DFT results

formula & symmetry & theory & remark & heat of formation [eV/atom] \\
\hline
Cu$_{2}$InSn$_{4}$ & R$\bar{3}$m & DFT-PBEsol & - & 0.00 \\
Sr3CaN2Br2 & R-3m & optB88-vdW & doubtful: it includes the strain energy of another functional's geometry & -1.54 \\
AgAlNiZr & P$\bar{6}$m2 & DFT-r2SCAN & - & -0.34 \\
BaSeSrTe & R3m & DFT-r2SCAN & - & -2.21 \\